First-principles data

ωB97M-V//ωB97X-D3(BJ) predicts that gaseous P(tBu)Cl2 (name: (tert-butyl)dichlorophosphine) has a P 3p component of the MO emptied upon vertical ionization of 40 %, a Cl 3p component of the MO emptied upon vertical ionization of 29 %, a C 2p component of the MO emptied upon vertical ionization of 16 %, a P 3s component of the MO emptied upon vertical ionization of 10 % and a r$_{rms}$ (ionized orbital, vertical ionization) of 1.9 Å.
ωB97M-V//ωB97X-D3(BJ) gives gaseous P(OMe) (name: methoxophosphorus) a P 3p component of the MO emptied upon vertical ionization of 79 %, an O 2p component of the MO emptied upon vertical ionization of 18 % and a r$_{rms}$ (ionized orbital, vertical ionization) of 1.5 Å.
ωB97M-V//ωB97X-D3(BJ) predicts that gaseous P(OMe)2 (name: dimethoxophosphorus) has a P 3p component of the MO emptied upon vertical ionization of 79 %, an O 2p component of the MO emptied upon vertical ionization of 14 % and a r$_{rms}$ (ionized orbital, vertical ionization) of 1.6 Å.
ωB97M-V//ωB97X-D3(BJ) predicts that gaseous P(SH)2 (name: bis(sulfanyl)phosphorus) has a P 3p component of the MO emptied upon vertical ionization of 64 %, a S 3p component of the MO emptied upon vertical ionization of 34 % and a r$_{rms}$ (ionized orbital, vertical ionization) of 1.9 Å.
ωB97M-V//ωB97X-D3(BJ) gives gaseous SnF4(PH3) (name: tetrafluoro(phosphine)tin) a P 3p component of the MO emptied upon vertical ionization of 50 %, a F 2p component of the MO emptied upon vertical ionization of 32 %, a P 3s component of the MO emptied upon vertical ionization of 8 %, a H 1s component of the MO emptied upon vertical ionization of 6 % and a r$_{rms}$ (ionized orbital, vertical ionization) of 1.9 Å.
ωB97M-V//ωB97X-D3(BJ) gives gaseous ZrF4(PH3) (name: tetrafluoro(phosphine)zirconium) a P 3p component of the MO emptied upon vertical ionization of 60 %, a F 2p component of the MO emptied upon vertical ionization of 18 %, a P 3s component of the MO emptied upon vertical ionization of 10 %, a H 1s component of the MO emptied upon vertical ionization of 7 % and a r$_{rms}$ (ionized orbital, vertical ionization) of 1.8 Å.
ωB97M-V//ωB97X-D3(BJ) predicts that gaseous PH2(iPr) (name: isopropylphosphine) has a P 3p component of the MO emptied upon vertical ionization of 69 %, a P 3s component of the MO emptied upon vertical ionization of 11 %, a C 2p component of the MO emptied upon vertical ionization of 11 %, a H 1s component of the MO emptied upon vertical ionization of 6 % and a r$_{rms}$ (ionized orbital, vertical ionization) of 1.7 Å.
ωB97M-V//ωB97X-D3(BJ) gives gaseous P(CF3)3 (name: tris(trifluoromethyl)phosphine) a P 3p component of the MO emptied upon vertical ionization of 63 %, a F 2p component of the MO emptied upon vertical ionization of 16 %, a P 3s component of the MO emptied upon vertical ionization of 12 %, a C 2p component of the MO emptied upon vertical ionization of 5 % and a r$_{rms}$ (ionized orbital, vertical ionization) of 1.6 Å.
ωB97M-V//ωB97X-D3(BJ) gives gaseous PH(iPr) (name: hydrido(isopropyl)phosphorus) a P 3p component of the MO emptied upon vertical ionization of 93 % and a r$_{rms}$ (ionized orbital, vertical ionization) of 1.6 Å.
ωB97M-V//ωB97X-D3(BJ) predicts that gaseous Ir(PF3)4 (name: tetrakis(trifluorophosphine)iridium) has a P 3p component of the MO emptied upon vertical ionization of 34 %, an Ir 5d component of the MO emptied upon vertical ionization of 23 %, a P 3s component of the MO emptied upon vertical ionization of 16 %, a F 2p component of the MO emptied upon vertical ionization of 12 %, a portion of the vertically ionised orbital falling outside the shells occupied in the free atoms of 13 % and a r$_{rms}$ (ionized orbital, vertical ionization) of 2.0 Å.
ωB97M-V//ωB97X-D3(BJ) gives gaseous PO (name: phosphorus monoxide) a P 3p component of the MO emptied upon vertical ionization of 74 %, an O 2p component of the MO emptied upon vertical ionization of 23 % and a r$_{rms}$ (ionized orbital, vertical ionization) of 1.5 Å.
ωB97M-V//ωB97X-D3(BJ) gives gaseous TiF4(PH3) (name: tetrafluoro(phosphine)titanium) a P 3p component of the MO emptied upon vertical ionization of 60 %, a F 2p component of the MO emptied upon vertical ionization of 17 %, a P 3s component of the MO emptied upon vertical ionization of 10 %, a H 1s component of the MO emptied upon vertical ionization of 7 % and a r$_{rms}$ (ionized orbital, vertical ionization) of 1.7 Å.
ωB97M-V//ωB97X-D3(BJ) predicts that gaseous PS (name: phosphorus monosulfide) has a P 3p component of the MO emptied upon vertical ionization of 64 %, a S 3p component of the MO emptied upon vertical ionization of 35 % and a r$_{rms}$ (ionized orbital, vertical ionization) of 1.7 Å.
ωB97M-V//ωB97X-D3(BJ) gives gaseous SiF4(PMe3) (name: tetrafluoro(trimethylphosphine)silicon) a P 3p component of the MO emptied upon vertical ionization of 45 %, a F 2p component of the MO emptied upon vertical ionization of 22 %, a C 2p component of the MO emptied upon vertical ionization of 10 %, a H 1s component of the MO emptied upon vertical ionization of 8 %, a P 3s component of the MO emptied upon vertical ionization of 6 % and a r$_{rms}$ (ionized orbital, vertical ionization) of 1.9 Å.